Calculated properties

r2SCAN meta-GGA gives MoFeNi$_2$ [I$\bar{4}$m2, No. 119] a magnetisation μ$_{0M}$ of 0.25 T and a DOS spin polarization at E$_F$ of -48 %.
r2SCAN meta-GGA gives Zr$_2$Ta [Cm, No. 8] a N(E$_F$) of 1.28 per eV per atom.
r2SCAN meta-GGA gives Ba$_3$Au$_3$In$_8$ [Immm, No. 71] an interband ε$_2$ at 0.5 eV of 66, an interband ε$_2$ at 0.75 eV of 50, an interband ε$_2$ at 1 eV of 35, an interband ε$_2$ at 1.25 eV of 30, an interband ε$_2$ at 1.5 eV of 27 and an interband ε$_2$ at 2 eV of 26.
r2SCAN meta-GGA predicts that In$_3$Sn$_2$ [R$\bar{3}$m, No. 166] has a ⟨q$_{Bader}$⟩(In) of 0.03 e and a ⟨q$_{Bader}$⟩(Sn) of -0.04 e.
r2SCAN+rVV10 predicts that SrLaSe$_2$ [R$\bar{3}$m, No. 166] has a nearest-neighbour La–Se distance of 3.06 Å and a nearest-neighbour Sr–Se distance of 3.08 Å.
r2SCAN meta-GGA predicts that CaAl$_2$ [Imma, No. 74] has an interband ε$_2$ at 3 eV of 17 and an interband ε$_2$ at 5 eV of 3.9.
r2SCAN+rVV10 gives Yb$_3$Cu$_2$O$_4$Br$_2$ [I4/mmm, No. 139] a N(E$_F$) of 1.25 per eV per atom.
r2SCAN+rVV10 predicts that BaTeSe$_3$ [P2$_1$/m, No. 11] has a b-axis hole effective mass of 0.32 m₀, an effective mass of holes at 2° to the bc-plane normal of 0.82 m₀ and a m$_h$* (2° from c) of 7.1 m₀.